Computed values

short-circuited SrRuO3/BaTiO3/SrRuO3 (001) capacitor with a tetragonal P4mm film and SrO-terminated electrodes, 17 cation planes thick, ending in TiO2, at -0.6% biaxial strain, cubic perovskite SrRuO3 strained to fit the film, abrupt single-domain model, at the interface that the polarization points away from
functional: r²SCAN+rVV10
remark: not checked against measurements
number of contacts from film Ti to electrode Sr, normalized by interface area: 25.7 per nm²
smallest interatomic separation between film-side Ti and electrode-side Sr: 3.39 Å
average Ti–Sr contact length (Ti in the film, Sr in the electrode): 3.39 Å
number of contacts from film Ba to electrode Sr, normalized by interface area: 6.4 per nm²
smallest interatomic separation between film-side Ba and electrode-side Sr: 3.91 Å
average Ba–Sr contact length (Ba in the film, Sr in the electrode): 3.91 Å

short-circuited SrRuO3/PbTiO3/SrRuO3 (001) capacitor with a tetragonal P4mm film and SrO-terminated electrodes, 9 cation planes thick, ending in TiO2, cubic perovskite SrRuO3 strained to fit the film, abrupt single-domain model, polarity named as it started, at the interface that the polarization points away from
functional: r²SCAN+rVV10
remark: not checked against measurements; the film lost most of its polarization as it relaxed
number of contacts from film Ti to electrode Sr, normalized by interface area: 26.6 per nm²
smallest interatomic separation between film-side Ti and electrode-side Sr: 3.36 Å
average Ti–Sr contact length (Ti in the film, Sr in the electrode): 3.36 Å
number of contacts from film Pb to electrode Sr, normalized by interface area: 6.6 per nm²
smallest interatomic separation between film-side Pb and electrode-side Sr: 3.92 Å
average Pb–Sr contact length (Pb in the film, Sr in the electrode): 3.92 Å